| formula | space group | system | theory | remark | isotropic hf interaction constant a of ⁶⁹Ga [MHz] | Ga-69 dipolar hyperfine constant A_dip (A∥ = A_iso + 2A_dip) [MHz] |
|---|---|---|---|---|---|---|
| beta-gallium oxide | C2/m, no. 12 | Ir-for-Ga substitution, charge +1, spin 1/2, on the Ga site with 6 O at a mean 2.00 Å, about Cs symmetry, nucleus: Ga with 4 O at 1.82 to 1.91 Å, 3.36 Å from the atom with the most spin | DD-PBE0 on HSE06 geometries | the isotropic part lacks core polarization | 30.5 | 3.11 |
| gallium nitride | - | Mn-for-Ga substitution neighboring a P-for-N substitution, charge 0, spin 2, about C3v symmetry, nucleus: Ga with 4 N at 1.93 to 1.98 Å, 2.86 Å from the atom with the most spin, mean of 3 alike | PBEsol on HSE06 geometries | the isotropic part lacks core polarization | 9.14 | 0.72 |
| monoclinic IGZO | P2/m, no. 10 | interstitial N atom, Ga and Zn ordered in rows, charge 0, spin 1/2, about Cs symmetry, nucleus: Ga with 1 N at 1.91 Å and 4 O at 1.93 to 1.94 Å, 1.91 Å from the atom with the most spin | DD-PBE0 on HSE06 geometries | the isotropic part lacks core polarization | -114 | 2.37 |
| gallium arsenide | - | Zn-for-Ga substitution neighboring an As monovacancy, charge -1, spin 1/2, about Cs symmetry, nucleus: Ga with 4 As at 2.45 to 2.46 Å, 4.14 Å from the atom with the most spin, mean of 2 alike | HSE06 hybrid DFT | this charge is never the stable one; the isotropic part lacks core polarization | 146 | 6.15 |
| gallium phosphide | - | Ga-on-P antisite defect, charge -1, spin 1/2, about Cs symmetry, nucleus: Ga with 4 P at 2.36 Å, 6.01 Å from the atom with the most spin, mean of 2 alike | DD-PBE0 on HSE06 geometries | the isotropic part lacks core polarization | 47.6 | 5.61 |
| α-alumina | R3̄c, no. 167 | Ga-for-Al substitution neighboring a Mg-for-Al substitution, charge 0, spin 1/2, about C1 symmetry, nucleus: Ga with 5 O at 1.84 to 2.08 Å, part of the defect, 2.33 Å from the atom with the most spin | PBEsol on HSE06 geometries | the isotropic part lacks core polarization | -32.7 | 1.72 |